First-principles data

amorphous SiO₂ with 4.1 OH per 100 Å² of surface, H2O adsorbed on a full inhibitor layer of butanoic acid (bound by nPrCOOH + OH* → C4H7O2* + H2O; 3.4 per nm²), 1.45 nm² of surface per supercell by transition-state theory on optB88-vdW//r2SCAN+rVV10 (remark: r2SCAN+rVV10 missed its lab check on layers' densities and losses; one patch of a glass that a learned potential made; the slab has a lower form) → Arrhenius Ea for molecular desorption at 250 °C 0.39 eV, log10(k_des/s⁻¹) for molecular desorption at 150 °C 11.3, log10(k_des/s⁻¹) for molecular desorption at 250 °C 12.3, log10(k_des/s⁻¹) for molecular desorption at 350 °C 12.9
bare Cu(111), H2O adsorbed on a full inhibitor layer of butyl(dimethylamino)dimethylsilane (bound by SiMe2(nBu)(NMe2) → SiC8H20N* + ½ H2; 1.3 per nm²), 1.48 nm² cell by transition-state theory on r2SCAN+rVV10 (remark: this method missed its lab check on layers' densities and losses) → Arrhenius Ea for molecular desorption at 250 °C 0.35 eV, log₁₀ of the Arrhenius prefactor for desorption of the intact molecule, in s⁻¹, at 250 °C 13.7, log10(k_des/s⁻¹) for molecular desorption at 150 °C 9.6, log10(k_des/s⁻¹) for molecular desorption at 250 °C 10.4, log10(k_des/s⁻¹) for molecular desorption at 350 °C 10.9, log10(k_des/s⁻¹) for molecular desorption at 450 °C 11.3